Ti5GeSb2 (100) in I4/mcm, Ti termination above Sb
functional: r²SCAN
perpendicular relaxation of the outermost titanium atoms away from the slab's central plane: -0.33 Å

BiAlO4 in Cmmm, (010) surface, ending in O over BiAlO2
functional: r²SCAN
perpendicular relaxation of the outermost oxygen atoms away from the slab's central plane: 0.06 Å

BaMn(PO4)F2 (001) in P21/c, O termination above O (out of BaPO), F, BaP (out of BaPO) and O
functional: r2SCAN+U
perpendicular relaxation of the outermost oxygen atoms away from the slab's central plane: -0.18 Å

CuIn2PS2 in I-4m2, (116) surface, ending in InS over CuP
functional: r²SCAN
perpendicular relaxation of the outermost indium atoms away from the slab's central plane: -0.41 Å
perpendicular relaxation of the outermost sulfur atoms away from the slab's central plane: -0.04 Å

IrSiTe (010) in P21/c, Si termination above Te
functional: r²SCAN
perpendicular relaxation of the outermost silicon atoms away from the slab's central plane: -0.08 Å

CaGa2Al2 in I4/mmm, (101) surface, ending in half a plane of Ca over Al
functional: r²SCAN
perpendicular relaxation of the outermost calcium atoms away from the slab's central plane: -0.36 Å

dicobalt arsenide (010) in Amm2, Co termination above As
functional: r²SCAN
perpendicular relaxation of the outermost cobalt atoms away from the slab's central plane: -0.20 Å

ordered ZnSnAs0.5P1.5 (100) in C2, half a layer of P termination above ZnSn
functional: r²SCAN
perpendicular relaxation of the outermost phosphorus atoms away from the slab's central plane: 0.02 Å